DFT results

monoclinic NiCu2Au8 (space group C2/m) by DFT (r2SCAN) -> modulus of the Ni atomic spin moment with SO coupling 0.30 μB
orthorhombic Am4O3Br4 (space group Pmm2) by r2SCAN+rVV10 -> modulus of the Am atomic spin moment with SO coupling 5.46 μB, total spin magnetic moment with spin-orbit coupling 25.39 μB per formula unit
tetragonal Na2CaUF8 (space group I-4m2) by r2SCAN+U -> modulus of the U atomic spin moment with SO coupling 1.61 μB, total spin magnetic moment with spin-orbit coupling 1.90 μB per formula unit
trigonal NaTlWF6 (space group P-31c) by r2SCAN+U -> modulus of the W atomic spin moment with SO coupling 0.92 μB, total spin magnetic moment with spin-orbit coupling 1.92 μB per formula unit
Pd3Pt5 (space group R-3m) by DFT (r2SCAN) -> modulus of the Pd atomic spin moment with SO coupling 0.00 μB, modulus of the Pt atomic spin moment with SO coupling 0.00 μB, total spin magnetic moment with spin-orbit coupling 0.00 μB per formula unit
tetragonal Rb4U3PuO12 (space group I4/mmm) by r2SCAN+U -> modulus of the Pu atomic spin moment with SO coupling 3.41 μB
Ca2NiMnCm2O8 (space group Cm) by r2SCAN+U -> modulus of the Ni atomic spin moment with SO coupling 1.61 μB, modulus of the Mn atomic spin moment with SO coupling 2.66 μB, magnitude of the Cm spin magnetic moment with spin-orbit coupling 6.13 μB
triclinic Pb2ReF8 (space group P-1) by r2SCAN+rVV10 -> modulus of the Re atomic spin moment with SO coupling 1.43 μB
Na3AmSb2 (space group P-3m1) by r2SCAN+rVV10 -> modulus of the Am atomic spin moment with SO coupling 6.24 μB
monoclinic Zr2NbTe6 (space group C2/m) by r2SCAN+rVV10 -> modulus of the Nb atomic spin moment with SO coupling 0.41 μB
triclinic Rb5Pu2O8(O2)2 (space group P-1) by DFT (r2SCAN) -> modulus of the Pu atomic spin moment with SO coupling 0.90 μB, total spin magnetic moment with spin-orbit coupling 0.89 μB per formula unit
tetragonal Ra2CuWO6 (space group I4/mmm) by DFT (r2SCAN) -> modulus of the Cu atomic spin moment with SO coupling 0.66 μB
monoclinic K2Hg2IrO6 (space group C2/m) by DFT (r2SCAN) -> modulus of the Ir atomic spin moment with SO coupling 0.91 μB
hexagonal Zr2WB6 (space group P6/mmm) by DFT (r2SCAN) -> modulus of the W atomic spin moment with SO coupling 0.30 μB, total spin magnetic moment with spin-orbit coupling 0.46 μB per formula unit
hexagonal CsUPo2 (space group P63/mmc) by r2SCAN+rVV10 -> modulus of the U atomic spin moment with SO coupling 2.73 μB, total spin magnetic moment with spin-orbit coupling 2.92 μB per formula unit
rhombohedral Tl3UPu3Te8 (space group R-3m) by r2SCAN+rVV10 -> modulus of the U atomic spin moment with SO coupling 2.11 μB, modulus of the Pu atomic spin moment with SO coupling 4.78 μB